Computed values

CdI2 on MoSSe by r2SCAN+rVV10 => interlayer binding energy per unit area 12.75 meV Å⁻², interlayer distance d 3.70 Å, interface dipole potential step -0.069 eV
MgAu (100)/RuIn3 (100) junction by r2SCAN+rVV10 (remark: this method failed a lab check: work of separation) => work of separation 2.17 J/m2